Simulation summary

trigonal scandium indium aluminum nitride ScInAl2N4 in P3m1, -2.25% biaxial strain in the (11-20) plane, other dimensions held | PBE | effective mass of electrons 0.30 m0
trigonal indium gallium aluminum arsenide InGaAlAs3 in P3m1 | revPBE+D3(BJ) | effective mass of electrons 0.04 m0
monoclinic O4SiSn in Pc, +2% biaxial strain in the (001) plane | LDA | effective mass of electrons 0.58 m0
InSbSe2Te, sheet | GLLB-SC | effective mass of electrons 0.27 m0
monoclinic scandium copper indium oxide ScCu2InO4 in C2/m | PBE+U | effective mass of electrons 0.48 m0
SSe5Sn3, free-standing 2D crystal, +1% biaxial strain in its plane | LDA | effective mass of electrons 0.32 m0
monoclinic lead zirconium titanium oxide Pb3Zr2TiO9 in Pm | r²SCAN (remark: doubtful) | effective mass of electrons 0.60 m0
tetragonal AsB3P2 in I-4m2, +0.5% uniaxial strain along [100] | GFN1-xTB (tight binding) | effective mass of electrons 0.43 m0
monoclinic GeIn2O7Si in Cm, +1.6% uniaxial strain along [001], other dimensions held | PBEsol | effective mass of electrons 0.29 m0
BiSbS3, sheet, +3% biaxial strain in its plane | SCAN | effective mass of electrons 0.15 m0
monoclinic tantalum niobium oxide TaNbO5 in Pm, +2% uniaxial strain along [100], other dimensions held | rev-vdW-DF2 (remark: doubtful) | effective mass of electrons 0.70 m0
trigonal HfS5SeSn2 in P3m1 | r2SCAN+D3(BJ) | effective mass of electrons 0.51 m0